{"compound": "interstitial H near the interface of pseudomorphic Ge on Si(001)", "system": "bonded to 2 Ge (charge +1) or 1 Ge (charge -1), 7.3 Å into Ge from interface 1", "method": "TASK", "remark": "one site in one model; a charge may be bound only by the small cell; the same calculation in HSE06 missed its lab check", "effective correlation energy U (charge 0) [eV]": -0.43}
{"compound": "suspended 6-cation-layer-thick TiO2 membrane cut parallel to the (101) plane of anatase (I41/amd)", "system": "1 Ge (on Ti) per 39 Å² 2×1 cell, clean faces, dopants at the film centre", "method": "one-shot HSE06 on r²SCAN+rVV10 orbitals and geometries", "remark": "not checked against measurements", "solution energy (taking up rutile GeO2 and giving off rutile TiO2) [eV per Ge]": 0.394}
{"compound": "amorphous Ga-Zn oxide (Ga:Zn = 1:5)", "system": "O atom (bonded to 1 Ga and 3 Zn at 1.82 to 2.07 Å), defect-free, quenched sample 5", "method": "HSE06 on r²SCAN geometries", "remark": "such values missed their lab check; a learned potential made the glass", "quadrupole coupling C_Q of ¹⁷O [MHz]": -3.05}
{"compound": "fluorinated (-111)-oriented slab of monoclinic ZrO2 with 18.0 × 10¹⁴ fluorine atoms per cm²", "system": "reaction Zr* + 4 F* + 2 Hacac(g) → Zr vacancy + ZrF2(acac)2(g) + 2 HF(g) at a top Zr atom (originally bonded to 6 F; already out on the surface, 6.4 Å from its lattice site), with surface reconstruction, 1.33 nm² surface cell", "method": "rev-vdW-DF2//r²SCAN+rVV10", "remark": "r2SCAN+rVV10 missed its lab check on which materials etch; the last uptake includes an O atom's return to its site; the surface has many rebuilt forms, and lower ones may exist; the surface is metastable, as it has a lower form", "overall reaction energy per atom removed [eV]": 1.77}
{"compound": "interstitial Cl in amorphous In-Ga-Zn-O with an In:Ga:Zn atomic ratio of 3:1:1", "system": "at a site where it relaxes in charge state -1 to a chloride ion with Cl–In bond lengths of 2.52, 2.56 and 2.71 Å, Fermi level at the CBM, relative to ½Cl2", "method": "r2SCAN", "remark": "a learned potential made the glass; not checked against measurements; one site in one model; includes a lasting rearrangement of the glass", "formation energy (charge -1) [eV]": -0.54}
{"compound": "aluminum nitride", "system": "V_N-Ca_Al complex, spin-1/2 center with charge +1, near-Cs symmetry", "method": "DD-PBE0 on HSE06 geometries", "net spin on all the Al atoms [electrons]": 0.58, "net spin on all the Ca atoms [electrons]": 0.16, "net spin on all the N atoms [electrons]": 0.26}
{"compound": "tetragonal ordered AlSb0.5As0.5", "space_group": "P-4m2", "system": "point defect O_Sb, alloy with ordered site occupancies", "method": "HSE06", "remark": "this method missed its lab check", "highest stable charge [e]": 1, "lowest stable charge [e]": -1}
{"compound": "bare Ge(100), with buckled dimers (p(2×2))", "system": "C atom (bonded to 3 F and C; one of 2 alike) of intact adsorbed hexafluoroacetylacetone (enol), coverage 0.78 per nm²", "method": "r²SCAN ΔSCF on r²SCAN+rVV10 geometries", "remark": "its lab check passed, but had no case like this; less sure, as electrons probably drifted into a level that the hole pulls down", "core-level C 1s binding energy (from the vacuum level of the adsorbate-free surface, calibrated to one measured line) [eV]": 296.51}